Task: estimate the AM05 result for the (110) surface of CoPt5Ni4 in P4/mmm (5.7 Å film).
Answer: density of electronic states g(E) within roughly 0.2 eV on either side of the Fermi level 1.631 states/eV per atom, spin polarization near E_F -45.52 % and largest on-site spin moment 2.053 μ_B

Q: What does GAM give for a Sr2Ni4GeSi(10-10) slab in P-3m1, No. 164 (3.5 Å film) (remark: doubtful)?
A: The density of electronic states g(E) within roughly 0.2 eV on either side of the Fermi level is 1.060 states/eV per atom.